First-principles data

## Ta2WTiC4 (#119)
GGA-PBEsol results
lowest optical phonon frequency at Γ (imaginary shown as negative): 130.4 cm^-1

## (010)-oriented Pd2AsTe surface (#14), d_slab = 9.7 Å
PET-OMat-S (machine-learned potential) results
surface energy: 0.59 J/m2

## FeSi-type RuSi, Au-on-Si substitution, 1/16 substitution
GGA-PBEsol results
calculated HOMO-LUMO energy gap ΔE_HL: 0.000 eV

## MgCu2SbS4 (#121), neutral Cu vacancy, supercell size: 32 atoms, reference: pure elements
MACE-MPA-0 (machine-learned potential) results
defect formation enthalpy ΔH_f: 0.55 eV

## (10-10)-oriented MgCN2 surface (#166), d_slab = 5.6 Å
r2SCAN meta-GGA results
remark: doubtful: the cells may differ in a second way, such as a distortion that only some of them made, so their differences needn't come from the stated change
calculated smallest valence-to-conduction band gap at the same k-point: 1.918 eV

## Y2VIr3 (#166), W-on-vanadium substitution, 1/4 substitution
GGA-PBEsol results
ΔE_sub: 0.56 eV

## Ca2Co4Ge3P (#99)
GGA-PBEsol results
formation energy per atom: -0.64 eV atom⁻¹

## Co3Cu (#59)
r2SCAN meta-GGA results
bulk modulus: 202 GPa

## Hf3Rh2In3 (P-62m), Pt substituting for Rh, 1 in 6
r2SCAN meta-GGA results
a: 7.412 Å
unit-cell parameter c: 3.309 Å
mean dopant–neighbour distance over the 11 closest atoms: 2.924 Å
change in cell volume per atom: 0.568 %

## Ti3Ta2Ge3 (#193), neutral C in an interstitial position, 32 atoms/cell
HSEsol results
electronic density of states near the Fermi level (within about 0.4 eV): 0.432 states/eV per atom

## (10-10)-oriented Ca3Mg4Y2 surface (#164), d_slab = 9.5 Å
HISS results
remark: doubtful: it includes the strain energy of another functional's geometry
surface energy: 0.87 J/m2

## (10-10)-oriented Nb2RuCo3 surface (#194), d_slab = 4.1 Å
HSE06 hybrid DFT results
calculated energy gap: 0.00 eV

## HgZn7SeTe7 (#6), neutral Se-on-Te antisite defect (site 7 of 7), supercell size: 32 atoms, reference: pure elements
GGA-PBEsol results
defect formation enthalpy ΔH_f: -0.27 eV

## Ag3BiTe4 (#12), neutral Te vacancy (next to 4 Ag and 2 Bi), 24 atoms/cell
r2SCAN meta-GGA results
average outward relaxation of the first-neighbor shell around the defect: 0.045 Å
maximum host-atom displacement: 0.259 Å

## KCdCl3 (#74), Zn-on-Cd substitution, 1/6 substitution
r2SCAN meta-GGA results
calculated largest energy gap near the Fermi level: 3.403 eV
calculated HOMO-LUMO energy gap ΔE_HL: 3.403 eV

## IrInO4 (#14), neutral Li in an interstitial position, supercell size: 24 atoms, reference: pure elements
r2SCAN meta-GGA results
defect formation enthalpy ΔH_f: -2.48 eV